DFT results

hybrid DFT (HSE06) predicts that SrCo2Ga5 [Immm] has an electronic DOS in a window of about ±0.2 eV centered on the Fermi energy of 0.414 states/eV per atom, a Hill shear modulus of 42.31 GPa, a polycrystalline Young's modulus (Hill) of 104.1 GPa, a Voigt-Reuss-Hill Poisson ratio ν_VRH of 0.231, a longitudinal wave velocity of the polycrystalline aggregate of 4.281 km/s and a transverse elastic wave velocity in the polycrystal of 2.533 km/s.
LAK gives BaPbAu2As2 [P-3m1] an electronic DOS in a window of about ±0.2 eV centered on the Fermi energy of 0.131 states/eV per atom.
AM05 predicts that ordered Ba0.5Sr0.5MgIn3 [C222] (-3% biaxial strain in the (001) plane) has an electronic DOS in a window of about ±0.2 eV centered on the Fermi energy of 0.329 states/eV per atom.
DFT (LDA) predicts that RuCo5Cu2 [P-6m2] has an electronic DOS in a window of about ±0.2 eV centered on the Fermi energy of 0.945 states/eV per atom, a spin polarization P close to the Fermi level of -31.80 % and a highest spin magnetic moment among all atomic sites of 1.513 Bohr magnetons.
DFT (PBEsol) gives La2TiScSe6 [Fm-3m] (at 1 GPa) an electronic DOS in a window of about ±0.2 eV centered on the Fermi energy of 0.431 states/eV per atom.
DFT (r2SCAN) gives TiMoRu2 [P4/mmm] (-1.6% biaxial strain in the (100) plane) (remark: doubtful: the average over energy may be far from the value at the Fermi level itself, and can even change the other way) an electronic DOS in a window of about ±0.2 eV centered on the Fermi energy of 0.696 states/eV per atom.
DFT (PBEsol) gives AlB2-type niobium diboride an electronic DOS in a window of about ±0.2 eV centered on the Fermi energy of 0.337 states/eV per atom, an avg. Fermi velocity vF of 8.279 10⁵ m/s, a Hill shear modulus of 219.0 GPa, a polycrystalline Young's modulus (Hill) of 529.2 GPa, an elastic modulus C11 of 617.6 GPa and an elastic modulus C12 of 123.3 GPa. As measured, it has a Young's modulus of 650 GPa (hexagonal).
DFT (r2SCAN) predicts that SnBiTe3 [P21/m] has an electronic DOS in a window of about ±0.2 eV centered on the Fermi energy of 0.411 states/eV per atom.